Calculated properties

LDA run on ordered ZnSe0.5Te0.5 (P3m1) finished: effective mass of electrons = 0.09 m_0
LDA (VWN) run on Fe8Co7Ni (P4/mmm), at 9 GPa finished: net magnetic moment μ = 2.15 μ_B/atom
LDA run on TiSiCSn (Pmm2) (remark: doubtful: it includes the strain energy of another functional's geometry) finished: E_form = 0.43 eV atom⁻¹
r2SCAN run on scandium orthotantalate (ScTaO4) (P-4m2) finished: lowest q = 0 optical phonon frequency ν_opt (minus sign if imaginary) = -138.5 cm⁻¹
RPBE run on rutile-type zirconium(IV) oxide (P42/mnm) finished: C33 = 417.8 GPa, C44 = 90.62 GPa, polycrystalline Poisson's ratio ν (Hill average) = 0.287; vs experiment: ZrO2 (phase not stated): Poisson's ratio 0.31 (ceramic, sintered)
PBE run on praseodymium cobalt phosphide (PrCoP2) (Cmce) finished: cell length a = 5.277 Å, cell length b = 5.307 Å, unit cell dimension c = 20.30 Å
PBE run on PbSn (R-3m), +1.5% biaxial strain in the (10-10) plane finished: lowest q = 0 optical phonon frequency ν_opt (minus sign if imaginary) = 25.54 cm⁻¹
optB88-vdW run on potassium gold bromide (KAuBr2) (P-3m1) finished: hole conductivity effective mass (directional harmonic mean) = 1.003 m_0
vdW-DF-C09 run on C11b CuHf2, (001) in-plane biaxial strain of +1.6% (remark: without LO-TO splitting) finished: highest Γ-point phonon frequency = 165 cm⁻¹
MACE-MPA-0 (machine-learned potential) run on AgCu2Al intermetallic (R3m) finished: C44 = 33.56 GPa, polycrystalline Poisson's ratio ν (Hill average) = 0.340, isotropic aggregate V_P = 4.454 km/s, polycrystalline shear wave velocity = 2.192 km/s, Debye temperature from elastic wave velocities = 300.7 K
r²SCAN+rVV10 run on Sr2HfSnO6 (P4/mcc) (remark: doubtful: it includes the strain energy of another functional's geometry) finished: E_form = -3.22 eV atom⁻¹
r2SCAN run on HfTa2NbO8 (Imm2), -3% uniaxial strain along [010] finished: density of electronic states g(E) within roughly 0.4 eV on either side of the Fermi level = 0.299 states/eV per atom, strain energy = 13.24 meV/atom, uniaxial normal stress (compression negative) = -11.17 GPa
HSE06@PBE run on lead tin tetrafluoride (PbSnF4) (R-3m) finished: theoretical minimum vertical band gap = 4.549 eV; vs experiment: PbSnF4 (fluorite, Fm-3m): band gap 3.5 eV (quenched to room temperature)
PBEsol run on Li2AuZnCd4 (R3m) finished: density of electronic states g(E) within roughly 0.2 eV on either side of the Fermi level = 0.251 states/eV per atom
GLLB-SC run on silicon(IV) oxide (SiO2) (P6222), uniaxial strain ε = +2% along [0001] (remark: doubtful) finished: hole conductivity effective mass (directional harmonic mean) = 2.475 m_0
PBE run on W6Ag intermetallic (Fmmm), (100) in-plane biaxial strain of -1.6% finished: V/N = 16.2 Å^3/atom
PBEsol run on VCr3B3C (Amm2) finished: density of electronic states g(E) within roughly 0.2 eV on either side of the Fermi level = 0.656 states/eV per atom
SCAN run on scandium niobium selenide (ScNbSe3) (R-3) (remark: doubtful: it includes the strain energy of another functional's geometry) finished: E_form = -1.31 eV atom⁻¹
PBEsol run on ordered CdS0.5Se0.5 (Pmc21), Pmc21 atomic arrangement with 67% mixed pairs (remark: doubtful: it includes the strain energy of another functional's geometry) finished: ΔE relative to the Pm configuration = -0.940 meV/atom
PET-OMAD-S+D3(BJ) (machine-learned potential) run on HfSSe (P3m1), uniaxial strain ε = +2% along [11-20] finished: strain energy = 2.858 meV/atom, uniaxial normal stress (compression negative) = 2.159 GPa
AM05 run on SnSiO4 (Cmmm) finished: V/N = 10.1 Å^3/atom
PBE run on strontium cadmium lead telluride (Sr4Cd4Pb3Te3) (Cm) finished: density of electronic states g(E) within roughly 0.4 eV on either side of the Fermi level = 0.316 states/eV per atom
PET-OMat-S (machine-learned potential) run on AlNi2Cu2 intermetallic (R-3m) finished: bulk modulus = 149 GPa
PBE run on Sr8K2Si3S5 (Fmm2), P = 1 GPa finished: V/N = 29.3 Å^3/atom
PBEsol run on iron nickel oxide (FeNiO2) (C2/m) finished: V/N = 9.1 Å^3/atom
PBE run on lead bismuth tantalum oxide (Pb2BiTaO6) (Amm2) finished: hole conductivity effective mass (directional harmonic mean) = 0.579 m_0
rigid-ion Morse (force field) run on Ba2SrTi3O9 (Pmm2), +2% uniaxial strain along [010], other dimensions held (remark: doubtful) finished: strain energy = 3.389 meV/atom, uniaxial normal stress (compression negative) = 4.200 GPa
PBEsol run on InGa3As4 (Amm2), +1.5% biaxial strain in the (001) plane finished: lowest q = 0 optical phonon frequency ν_opt (minus sign if imaginary) = 45.62 cm⁻¹
PBE run on LaScY2O6 (R3) finished: C13 = 86.59 GPa, C33 = 166.1 GPa, C44 = 55.00 GPa, polycrystalline Poisson's ratio ν (Hill average) = 0.318, isotropic aggregate V_P = 6.347 km/s, polycrystalline shear wave velocity = 3.278 km/s
PBEsol run on PbGe2Si3N8 (Pm) finished: effective mass of electrons = 0.42 m_0
PBEsol run on copper mercury sulfide (CuHg3S4) (Pmm2), (010) in-plane biaxial strain of +1% finished: distance from S to its farthest first-shell neighbor = 2.559 Å, strain component in the direction normal to (010) = -1.026 %
Tersoff (force field) run on ordered Si0.125Ge0.875 (Pmm2), (100) in-plane biaxial strain of -1% finished: strain energy = 2.589 meV/atom, average in-plane normal stress (+ tensile, − compressive) = -1.892 GPa